Computed values

| compound | symmetry | case | functional | remark | result |
|---|---|---|---|---|---|
| MoCrSb4 | P2, #3 | biaxially strained by -2% in the (010) plane | PET-OMat-S (machine-learned potential) | - | elastic strain energy 9.881 meV atom⁻¹; direction-averaged in-plane stress σ_ip (positive for tension) -3.522 GPa |
| Ni2AgSn | Fm-3m, #225 | uniaxial strain ε = +1.5% along [111] | PET-MAD-S 1.6 (machine-learned potential) | - | elastic strain energy 1.488 meV atom⁻¹; stress along the uniaxial loading direction (positive for tension) 2.131 GPa |
| wurtzite LiCl | - | strained +4.5% in shear between [0001] and [11-20] | PBE+D3 | - | elastic strain energy 1.109 meV atom⁻¹; shearing stress 0.395 GPa |
| GeSc2TiO6 | R3, #146 | biaxially strained by +2% in the (0001) plane | LDA | - | elastic strain energy 7.642 meV atom⁻¹; direction-averaged in-plane stress σ_ip (positive for tension) 5.599 GPa |
| Mo6PtAl | Pm-3 | +1.6% biaxial strain in the (110) plane, other dimensions held | EAM (force field) | - | elastic strain energy 13.38 meV atom⁻¹; direction-averaged in-plane stress σ_ip (positive for tension) 8.031 GPa |
| orthorhombic Co2P | - | biaxially strained by -1.2% in the (100) plane | PET-OMat-S (machine-learned potential) | - | elastic strain energy 3.386 meV atom⁻¹; direction-averaged in-plane stress σ_ip (positive for tension) -4.269 GPa |
| Na2CaOF2 | P4/mmm, #123 | biaxially strained by +1% in the (001) plane | PBEsol | - | elastic strain energy 0.701 meV atom⁻¹; direction-averaged in-plane stress σ_ip (positive for tension) 0.983 GPa |
| AsF5 | I4/m, #87 | (001)-plane biaxial strain: +1.6%, cell clamped out of plane | SevenNet-0+D3(BJ) (machine-learned potential) | - | elastic strain energy 0.409 meV atom⁻¹; direction-averaged in-plane stress σ_ip (positive for tension) 0.243 GPa |
| Cs2PdF6 | Fm-3m, #225 | uniaxially strained by +2% along [111], zero transverse strain | WC | - | elastic strain energy 0.724 meV atom⁻¹; stress along the uniaxial loading direction (positive for tension) 0.553 GPa |
| TiSnSe4 | - | two-dimensional (2D) nanosheet, +1% in-plane biaxial strain | PBE | - | elastic strain energy 1.800 meV atom⁻¹; average in-plane stress σ_2D (+ tensile, − compressive) 0.698 N/m |
| ZnSiO3 | R32, #155 | biaxially strained by +2% in the (0001) plane | PBEsol | - | elastic strain energy 10.70 meV atom⁻¹; direction-averaged in-plane stress σ_ip (positive for tension) 9.774 GPa |
| Mg2OsH6 | Fm-3m | +2% biaxial strain in the (111) plane | PBEsol | - | elastic strain energy 3.202 meV atom⁻¹; direction-averaged in-plane stress σ_ip (positive for tension) 3.322 GPa |
| In4Te3S | Cmmm | -0.8% biaxial strain in the (001) plane | PBE | - | elastic strain energy 0.684 meV atom⁻¹; direction-averaged in-plane stress σ_ip (positive for tension) -0.419 GPa |
| Ti2N2O | Cmc21, #36 | strained +2.4% in shear between [100] and [001] | PBE | - | elastic strain energy 0.713 meV atom⁻¹; shearing stress 0.562 GPa |
| SnS2 | Fd-3m, #227 | biaxially strained by +1.5% in the (001) plane | PET-OMat-S (machine-learned potential) | - | elastic strain energy 2.141 meV atom⁻¹; direction-averaged in-plane stress σ_ip (positive for tension) 0.904 GPa |
| Y2PtPdBi2 | R3m, #160 | strained +2.25% in shear between [11-20] and [1-100] | PET-OMat-S (machine-learned potential) | - | elastic strain energy 1.668 meV atom⁻¹; shearing stress 0.933 GPa |
| Al3AsSb2 | P3m1 | +1.5% uniaxial strain along [11-20] | PBE | - | elastic strain energy 1.547 meV atom⁻¹; stress along the uniaxial loading direction (positive for tension) 1.187 GPa |
| WPI | - | two-dimensional (2D) nanosheet, +3% in-plane biaxial strain | MACE-MPA-0 (machine-learned potential) | - | elastic strain energy 21.70 meV atom⁻¹; average in-plane stress σ_2D (+ tensile, − compressive) 2.994 N/m |
| GaAlNAs | P3m1, #156 | biaxially strained by -2% in the (0001) plane | r2SCAN | - | elastic strain energy 8.390 meV atom⁻¹; direction-averaged in-plane stress σ_ip (positive for tension) -4.261 GPa |
| In3GaAl2P6 | P3m1, #156 | strained +1.12% in shear between [11-20] and [0001] | PET-OMat-S+D3(BJ) (machine-learned potential) | - | elastic strain energy 0.331 meV atom⁻¹; shearing stress 0.390 GPa |
| Cu4NH | P-43m, #215 | biaxially strained by -2.4% in the (001) plane | PET-OMat-S (machine-learned potential) | - | elastic strain energy 0.865 meV atom⁻¹; direction-averaged in-plane stress σ_ip (positive for tension) -0.711 GPa |
| MgCdS2 | P3m1, #156 | uniaxially strained by +4.5% along [11-20], zero transverse strain | PBE+D4 | - | elastic strain energy 11.30 meV atom⁻¹; stress along the uniaxial loading direction (positive for tension) 3.517 GPa |
| LuScSi2O7 | C2, #5 | (001)-plane biaxial strain: +3%, cell clamped out of plane | MACE-MPA-0 (machine-learned potential) | - | elastic strain energy 22.80 meV atom⁻¹; direction-averaged in-plane stress σ_ip (positive for tension) 9.354 GPa |
| Ga3AlO6 | R3, #146 | (0001)-plane biaxial strain: +4.5%, cell clamped out of plane | PET-OMat-S (machine-learned potential) | - | elastic strain energy 57.64 meV atom⁻¹; direction-averaged in-plane stress σ_ip (positive for tension) 19.12 GPa |
| Cs2Sn4Cl5Br5 | Cm, #8 | uniaxial strain ε = +1.2% along [100] | PBE | - | elastic strain energy 0.030 meV atom⁻¹; stress along the uniaxial loading direction (positive for tension) 0.135 GPa |
| D019 Ti3Al | - | (0001)-plane biaxial strain: -2.25%, cell clamped out of plane | MACE-MPA-0 (machine-learned potential) | - | elastic strain energy 18.69 meV atom⁻¹; direction-averaged in-plane stress σ_ip (positive for tension) -8.490 GPa |
| rutile SnO2 | P42/mnm, #136 | biaxially strained by +2.4% in the (110) plane | LAK | - | elastic strain energy 21.71 meV atom⁻¹; direction-averaged in-plane stress σ_ip (positive for tension) 11.71 GPa |
| Cu3TaTe3Se | R3m, #160 | (10-10)-plane biaxial strain: +2.4%, cell clamped out of plane | PET-OMat-S+D3(BJ) (machine-learned potential) | - | elastic strain energy 6.733 meV atom⁻¹; direction-averaged in-plane stress σ_ip (positive for tension) 1.719 GPa |
| Sn4Si4C5Ge3 | P3m1, #156 | biaxially strained by -2.4% in the (0001) plane | rev-vdW-DF2 | doubtful | elastic strain energy 15.21 meV atom⁻¹ |
| Al4GaP4Sb | Cm, #8 | biaxially strained by -4.5% in the (001) plane | PET-OMAD-S (machine-learned potential) | - | elastic strain energy 32.62 meV atom⁻¹; direction-averaged in-plane stress σ_ip (positive for tension) -5.569 GPa |
| GaAl7 | Cmmm, #65 | uniaxially strained by -3% along [010], zero transverse strain | MACE-MPA-0 (machine-learned potential) | - | elastic strain energy 5.712 meV atom⁻¹; stress along the uniaxial loading direction (positive for tension) -3.890 GPa |
| Ge2Si | P3m1, #156 | biaxially strained by +4.5% in the (0001) plane | SevenNet-l3i5 (machine-learned potential) | - | elastic strain energy 35.93 meV atom⁻¹; direction-averaged in-plane stress σ_ip (positive for tension) 5.265 GPa |